We ran DFT-PBEsol on half-Heusler TiRhSb and found that its static permittivity is 27.0.
When Rb4OCl2 (I4/mmm) is calculated with DFT (LDA), the calculated smallest direct gap is 0.211 eV.
We ran DFT-PBEsol on Sc2TeS2 (Cc) and found that its highest zone-centre vibration of the computed cell is 328.1 cm⁻¹ and its energy of mixing from Sc2S3 and Sc2Te3 in the C2/c structure is 59.31 meV/atom.
We ran DFT (LDA) on RuRh4Al5 (P4/mmm) and found that its energy of formation is -1.05 eV/atom.
When ZrVBr6 (P-31m) is calculated with PET-OMat-S+D3(BJ) (machine-learned potential), the shear modulus (Hill average) is 4.77 GPa, the Young's modulus (Hill average) is 12.69 GPa, the elastic constant C11 is 21.55 GPa, the elastic constant C12 is 5.27 GPa, the elastic constant C13 is 2.92 GPa and the elastic constant C33 is 53.98 GPa.
We ran DD-r²SCANH on rhombohedral Al4C3 (biaxial ε∥ = +0.75%, (11-20) plane) and found that its calculated smallest direct gap is 3.105 eV.
When Hf2ZrTi3N6 (C2/m) (uniaxial strain ε = +0.8% along [100]) is calculated with DFT (r2SCAN), the lattice constant a is 5.455 Å, the lattice constant b is 9.358 Å, the lattice constant c is 5.352 Å, the density is 8.732 g/cm³, the mean distance to the nearest neighbour is 2.173 Å and the shortest distance from Hf to its first shell of neighbours is 2.224 Å.
We ran DFT (r2SCAN) on ZrMoC2 (P6_3/mmc) and found that its energy of formation is -0.65 eV/atom.
In experiments on Bi2Te3 (tellurobismuthite, Bi2Te2S type, R-3m) at ambient pressure, the density is 7.862 g/cm³ (298 K, X-ray diffraction). In experiments on Bi2Te3 (tellurobismutite, R-3m) at ambient pressure, a = 4.395, c = 30.44 Å. When rhombohedral Bi2Te3 (R-3m) (at a pressure of 4.5 GPa) is calculated with r²SCAN+D3(BJ), the lattice constant a is 4.281 Å, the lattice constant c is 29.79 Å, the density is 8.439 g/cm³, the mean distance to the nearest neighbour is 3.047 Å, the shortest distance from Te to its first shell of neighbours is 3.014 Å and the longest distance from Te to its first shell of neighbours is 3.178 Å.
We ran DFT (r2SCAN) on HgZnSSe (P3m1) (biaxial ε∥ = +1%, (0001) plane) (remark: without LO-TO splitting) and found that its top optical phonon is 270 cm-1.
We ran r²SCAN+rVV10 on HfSn2S6 (R-3) and found that its calculated band gap is 0.96 eV.
When B2NP (I-42d) is calculated with DFT-PBEsol (remark: without LO-TO splitting), the top optical phonon is 924 cm-1.